Simulation summary

As measured, Mn3ZnC (Pm-3m) has an ordered moment of 1.6 μB (cubic, for Mn, ferromagnetic cubic phase, between 233 K and 380 K). DFT-LDA gives Mn₃ZnC (space group Pm-3m) a density of states within about 0.4 eV of the Fermi level of 0.741 states/eV per atom, a spin polarisation near the Fermi level of -29.96 % and a largest spin moment on one atom of 2.400 μB. r2SCAN+rVV10 gives yttrium tetraboride (YB₄) (space group P4/mbm) a density of states within about 0.4 eV of the Fermi level of 0.110 states/eV per atom. HSE06 hybrid DFT predicts that Mg₂Sc₃Pd₃ (space group P6₃/mcm) has a density of states within about 0.4 eV of the Fermi level of 0.615 states/eV per atom. DFT (PBEsol) gives a neutral Mg vacancy in MgAgF₄ (space group P2₁/c) (24 atoms per supercell) (remark: doubtful: the average over energy may be far from the value at the Fermi level itself, and can even change the other way) a density of states within about 0.4 eV of the Fermi level of 0.358 states/eV per atom. v2-sregTM predicts that a neutral Cu-on-Sn antisite defect in Ni₃AgCu₂Sn₂ (space group P-4m2) (32 atoms per supercell) has a density of states within about 0.4 eV of the Fermi level of 0.505 states/eV per atom. r2SCAN meta-GGA gives WTlO4 (space group Cmmm) a density of states within about 0.4 eV of the Fermi level of 0.284 states/eV per atom. HSEsol gives Ni2AuIn2 (space group P3m1) a density of states within about 0.4 eV of the Fermi level of 0.381 states/eV per atom. r2SCAN meta-GGA predicts that a neutral Ta vacancy in Hf₃Ta₂NbC₆ (space group P-1) (24 atoms per supercell) has a density of states within about 0.4 eV of the Fermi level of 0.226 states/eV per atom.